Simulation summary

Task: estimate the rev-vdW-DF2 result for an adlayer of Al(CH3) on Ru(0001) (1.02 nm² cell) (remark: not checked against measurements; at best metastable in rev-vdW-DF2; a forced packing, past saturation).
Answer: E<sub>form</sub> per adsorbate (mean, 12.8 nm⁻², reference states Al(s), CH<sub>4</sub>(g), H<sub>2</sub>(g)) -0.08 eV and E<sub>form</sub> per adsorbate (mean, 13.8 nm⁻², reference states Al(s), CH<sub>4</sub>(g), H<sub>2</sub>(g)) 0.40 eV